{"compound": "HfWTe8", "space_group": "P422", "system": "(100) surface, 6.6 Å film", "method": "PBE", "DOS near E_F (about ±0.2 eV) [states/eV per atom]": 0.731}
{"compound": "RuLaSr2O6", "space_group": "R-3", "method": "LDA", "highest spin magnetic moment among all atomic sites [μB]": 1.477}